Calculated properties

We ran DFT (LDA) on Mg3O4Sr (Pm-3m, #221) (remark: doubtful: the cell and its end members may not have kept one structure) and found that its energy of mixing ΔE_mix (reference states: SrO and MgO, both in space group Fm-3m) is 357.2 meV atom⁻¹.